formula; theory; minimum Ti distance at the step's foot [Å]; absolute Hirshfeld spin moment at the foot of the step [Bohr magnetons]
Co/Ti(0001) (single adatom, B step, triangular microfacet); DFT (PBEsol); 2.21; 0.00